Calculated properties

| Crystal | Space group | Case | Method | Remark | ΔE_sub [eV] |
|---|---|---|---|---|---|
| Ag2ZnSnS4 | I-42m | As substituting for Sn, 1 in 4 | r2SCAN+rVV10+SOC | - | 1.91 |
| Cu3AsS4 | P-43m | Ta substituting for As, 1 in 4 | TPSS | doubtful: it includes the strain energy of another functional's geometry | -2.43 |
| Pd20Te7 | R-3 | Al substituting for Pd (site 1 of 4), 1 in 20 | HSE06 | - | -0.85 |
| Ba2Au4AgZn3 | C222 | K substituting for Ba, 1 in 6 | PET-OMat-S (machine-learned potential) | - | 1.24 |
| iron digermanide | I4/mcm, No. 140 | Mo_Ge, site fraction 1/16 | PBEsol | - | 0.97 |
| In₆N₄PAs | P3m1, No. 156 | O_N (site 3 of 4), site fraction 1/12 | mBEEF | doubtful: it includes the strain energy of another functional's geometry | -2.59 |
| In₃Ga₂P₂Sb₃ | C2, No. 5 | Ni_Ga, site fraction 1/6 | PET-OMat-S+D3(BJ) (machine-learned potential) | - | 1.16 |
| zirconium titanium tantalum silicide ZrTiTa₂Si₈ | Pmm2, No. 25 | Nb_Ta (site 2 of 2), site fraction 1/8 | PBEsol | - | -0.39 |